Calculated properties

According to LAK on r²SCAN geometries, an O atom (bonded to 3 In and 1 Ga; 2.75 Å from the defect) at an O vacancy holding one H (charge -1; as H on metal; the missing O was bonded to 3 In and 1 Ga; nearest metals In at 2.1 Å, In at 2.3 Å, Ga at 2.4 Å, In at 2.6 Å and Ga at 3.7 Å) in amorphous form of InGaZnO4 (remark: such values missed their lab check; a learned potential made the glass; metals trap two of the electrons, and in HSE06 such forms are almost never as stable as charge +1) has a quadrupole coupling C_Q of ¹⁷O of -2.59 MHz.

At the r2SCAN meta-GGA level, an O atom (bonded to 2 In and 1 Ga; 3.53 Å from the defect) at an O vacancy holding two H (charge 0; as two H on metals; the missing O was bonded to 3 In and 1 Zn; nearest metals Zn at 2.1 Å, In at 2.2 Å, In at 2.3 Å, In at 2.5 Å and Zn at 3.1 Å) in a-In–Ga–Zn–O with cation ratio In:Ga:Zn = 4:2:3 (remark: such values missed their lab check; a learned potential made the glass) shows a quadrupole coupling C_Q of ¹⁷O of 5.14 MHz and a field-gradient asymmetry η of 0.17.